Calculated properties

Compound	Method	Remark	Result
Al diffusion along the (11-24)[1-100] symmetric tilt grain boundary in hcp Ru	r²SCAN	this method missed its lab check	activation energy including any defect formation (along [1-100]) 2.79 eV; activation energy including any defect formation (along [22-4-3]) 2.42 eV; activation energy in the easiest direction minus the bulk's -2.33 eV; activation energy in the easiest direction minus the bulk's, plus the segregation energy -2.84 eV
N diffusion along the Σ5 (210)[001] symmetric tilt grain boundary in bcc Mo	RPBE	the same calculation in r2SCAN missed its lab check	activation energy including any defect formation (along [1-20]) 1.54 eV